Ca3Au4 (R-3), Ag substituting for Au (site 1 of 3), 1 in 16 by PET-OMAD-S (machine-learned potential) → substitution energy E_sub 0.80 eV
Zr3TiSe2Te6 (P2/m, no. 10), sheet, 1-layer-thick film by r2SCAN+D3(BJ) → average nearest-neighbour interatomic distance 2.766 Å, distance between the outermost atomic planes 3.713 Å, cell parameter a 3.890 Å, b lattice parameter 13.48 Å
BaMgO2(001) surface (Pnma, no. 62), 6.0 Å thick film by DFT (r2SCAN) → E_vac − E_CBM 1.74 eV
Fe4Ni (R-3m) by DFT (PBEsol) (remark: doubtful) → elastic stiffness coefficient c13 63.88 GPa, elastic stiffness coefficient c33 474.4 GPa, elastic stiffness coefficient c44 119.9 GPa, maximum site-projected spin moment 1.493 μ_B, ν (Hill average) 0.219, longitudinal wave speed cL in a polycrystal 6.624 km s⁻¹
LaIrO4 (P21/c), (001) surface, 7.4 Å film by DFT (r2SCAN) (remark: doubtful: the gap is so narrow that the bands may be crossed or inverted) → theoretical band gap 0.02 eV
PbTiO3 (P2_1/m, no. 11) by r2SCAN+D3(BJ) → E_form -2.48 eV per atom [measured: PbTiO3 (P4mm): formation enthalpy = -1195 kJ/mol (298 K)]
MgLaPt2Al2 (P-3m1, no. 164), Mn_{Mg} defect, substitution level 1/6 by DFT (r2SCAN) → DOS near EF (about ±0.4 eV) 0.526 states/eV per atom, spin polarisation in the vicinity of the Fermi level -3.64 %, total magnetic moment per cell 3.619 μ_B, maximum site-projected spin moment 3.883 μ_B
Mn2FeAl (F-43m), neutral Mn-on-Fe antisite, 32-atom cell by DFT (PBEsol) (remark: doubtful: a reported test of magnetic order or of stability may not show what is said of it) → total magnetic moment per cell 7.197 μ_B, maximum site-projected spin moment 2.266 μ_B
AuAl(110) surface (P4/nmm, no. 129), 10.0 Å thick film by rMS-RPBEl (remark: doubtful: it includes the strain energy of another functional's geometry) → surface energy γ 0.54 J/m²
Mo8Ga40Ge (R-3, no. 148), V_{Ga}^× defect (site 7 of 8), 49-atom cell, chemical potentials of the pure elements by DFT (PBEsol) → formation energy 1.30 eV
Ti2MnFeRh2Al2 (P-4m2) by vdW-DF-cx → DOS near EF (about ±0.4 eV) 0.691 states/eV per atom, spin polarisation in the vicinity of the Fermi level -47.04 %, maximum site-projected spin moment 0.900 μ_B
MnN2Cl2 (C2/m, no. 12), V_{N}^× defect, 35-atom host supercell by DD-RSH-CAM (remark: not the ground state) → theoretical widest band gap in the vicinity of the Fermi level 8.115 eV, theoretical highest occupied to lowest unoccupied eigenvalue gap 8.115 eV, total magnetic moment per cell 38 μ_B, maximum site-projected spin moment 4.715 μ_B
BaPd2InAl (Cmme, no. 67) by N12 → DOS near EF (about ±0.4 eV) 0.542 states/eV per atom
Ir2RhCo3 (P3m1, no. 156) by DFT (PBEsol) → cell parameter a 2.631 Å, cell length c 12.45 Å, mass density 14.78 g cm⁻³, average nearest-neighbour interatomic distance 2.515 Å, separation of the closest pair of atoms 2.437 Å
LiMnSb (P4/nmm), neutral Sb-on-Mn antisite, 24-atom cell, from the pure elements by DFT (PBEsol) → formation energy 1.13 eV
Zr5In (P-62m), Hf substituting for Zr (next to 2 In and 10 Zr), 1 in 30 by hybrid DFT (HSE06) → DOS near EF (about ±0.4 eV) 0.630 states/eV per atom
CuBSSe(010) surface (Cc, no. 9), 7.2 Å thick film by PBEsol+D3(BJ) → ionization potential 5.17 eV
LiZnBO3 (P-1), Ge substituting for B (site 2 of 2), 1 in 8 by mTASK → total magnetic moment per cell 1 μ_B, maximum site-projected spin moment 0.359 μ_B
L12 Ni3Ge by MACE-MPA-0 (machine-learned potential) → bulk elastic modulus 189 GPa
Y2Pt5Si2 (P4/mmm, no. 123) by DFT (r2SCAN) → cell parameter a 4.145 Å, cell length c 8.976 Å
YCu6Ga6 (C2/m, no. 12), V_{Ga}^× defect (site 2 of 3), 26-atom cell, chemical potentials of the pure elements by rev-vdW-DF2 (remark: doubtful: it includes the strain energy of another functional's geometry) → formation energy 1.25 eV
BiSb2GaTe6 (P1, no. 1) by DFT (LDA) (remark: doubtful: it includes the strain energy of another functional's geometry) → E_form -0.09 eV per atom
O3-LiTiS2, Li_{Ti}^× defect, 52-atom cell, chemical potentials of the pure elements by DFT (r2SCAN) → formation energy 0.58 eV
TaSn2S2Se4 (C2/m), sheet, 2 layers by r2SCAN+D3(BJ) → cleaving energy 0.33 J/m²
Si (Ia-3, no. 206), Mg_{Si} defect, substitution level 1/64 by vdW-DF3-opt2 (remark: doubtful: it includes the strain energy of another functional's geometry) → substitution energy E_sub 0.99 eV
ScNbCo4 (F-43m, no. 216), Nb_{Sc}^× defect, 24-atom host supercell by DFT (r2SCAN) (remark: doubtful: the cells may be in different spin or electronic states, so their differences needn't come from the stated change) → DOS near EF (about ±0.4 eV) 0.976 states/eV per atom
MgScZr2(110) surface (Pmm2, no. 25), 7.7 Å thick film by hybrid DFT (HSE06) → E_vac − EF 3.91 eV
Ba3ScTi2O9 (P-3m1, no. 164) by DFT (r2SCAN) → cell parameter a 5.737 Å, cell length c 7.039 Å
W2Mo2Co (P1) by PET-OMat-S (machine-learned potential) → V/N 15.1 Å³ per atom
PtPd9Au2 (P4/mmm, no. 123), Cu_{Pd} defect (site 2 of 4), substitution level 1/18 by DFT (PBEsol) → substitution energy E_sub -0.16 eV
scheelite-type ScVO4, Te_{V} defect, substitution level 1/4 by DFT (PBEsol) → total magnetic moment per cell 1 μ_B, maximum site-projected spin moment 0.289 μ_B
GdBiO4 (C2/c), Sb substituting for Bi, 1 in 4 by hybrid DFT (HSE06) → substitution energy E_sub -2.34 eV